DFT results

Compound & System & Method & Remark & ΔE$_{seg}$ (bulk Mo substitutional reference, negative = exothermic segregation) [eV] \\
\hline
Mo Σ5 (001) twist GB (bcc) with Ag & substituting on the most compressed Mo site, one solute atom per 0.99 nm² & r²SCAN & this method missed its lab check & -0.57 \\